aluminum nitride (AlN), Ru_Al, q = +2, S = 1/2, approximate Cs symmetry by r2SCAN on HSE06 geometries → combined contribution of all aluminum atoms to the net spin magnetisation 0.06 electrons, combined contribution of all nitrogen atoms to the net spin magnetisation 0.29 electrons, combined contribution of all ruthenium atoms to the net spin magnetisation 0.64 electrons